First-principles data

* tetragonal intermetallic Mg2YPd5 (space group No. 139), neutral N at an interstitial site, 32-atom simulation cell, with respect to the elemental phases: HSE06 hybrid DFT (remark: doubtful: it includes the strain energy of another functional's geometry) ΔEf 1.34 eV
* Ba3In3Ga2 (space group P63/mmc), neutral N interstitial, 32-atom cell, from the pure elements: DFT (PBEsol) ΔEf -0.24 eV
* GaBP2 (space group Pmc21), neutral B-on-Ga antisite, 32-atom cell, from the pure elements: HSE06 hybrid DFT (remark: doubtful: it includes the strain energy of another functional's geometry) ΔEf 0.59 eV
* tetragonal intermetallic Zr3AgZn2 (space group No. 123), neutral Ag antisite on the Zr site (13-fold site), 24-atom simulation cell, with respect to the elemental phases: BEEF-vdW (remark: doubtful: it includes the strain energy of another functional's geometry) ΔEf 0.48 eV
* Bi2Sb2S3Te3, neutral Bi-on-Te antisite (next to 2 Bi and 1 Sb) in a sheet, 20-atom cell, from the pure elements: r2SCAN meta-GGA ΔEf 1.09 eV
* Sn2Si5CGe6 (space group P1), neutral Sn vacancy, 42-atom cell, from the pure elements: HSE06 hybrid DFT (remark: doubtful: it includes the strain energy of another functional's geometry) ΔEf 3.55 eV
* monoclinic SrAgVO4 (strontium silver vanadium oxide) (space group No. 11), neutral vanadium antisite on the Sr site, 28-atom simulation cell, with respect to the elemental phases: HSE06 hybrid DFT (remark: doubtful: it includes the strain energy of another functional's geometry) ΔEf 2.94 eV
* tetragonal Nb2Te (niobium telluride) (space group No. 129), neutral H at an interstitial site, supercell of 24 atoms, under tellurium-rich conditions: HSE06+D3(BJ) (remark: doubtful: it includes the strain energy of another functional's geometry) ΔEf -0.48 eV